Calculated properties

crystal, symmetry, method, V/N [A^3/atom]
Co3NiSi4, "R3, no. 146", LDA, 10
AlBr2I, "P63/mmc, no. 194", r²SCAN, 32